DFT results

Crystal, Space group, Theory, Result, experimental value
CaIn2Bi, P4/mmm, r²SCAN+rVV10, "solar absorptance of a flat surface 23 %; Q_LSP (−ε′/ε″) at 555 nm 1.11; R at 555 nm 72 %; visible light transmittance of a film 10 nm thick 25 %; polarised reflectance contrast ΔR at 555 nm 13 points; plasma frequency anisotropy ωp,mid/ωp,max along the principal axes 0.88", -
B1 InSb, -, r²SCAN+rVV10, ρ 7.08 g/cm3; energy relative to competing phases 146 meV/atom; cohesion energy 2.78 eV/atom; density of states at the Fermi level 0.59 per eV per atom, "InSb (F-43m): density 5.775 g/cm³ (298 K); InSb (zincblende, F-43m): cohesive energy 128 kcal/mol"
RhBe2, I4/mmm, GGA-PBEsol, "square-wire resistivity ρ (w = 8 nm, T = 300 K) 17.3 uOhm cm", -
Li2Ga, Cmcm, r²SCAN, net magnetic moment μ 0.00 Bohr magnetons per atom, -